Calculated properties

Formula	Symmetry	Functional	Volume [A^3/atom]
Hf3TaN	Pm-3m	DFT-LDA	16.5
ZrSe₂ (zirconium(IV) selenide)	No. 166	optB88-vdW	26.8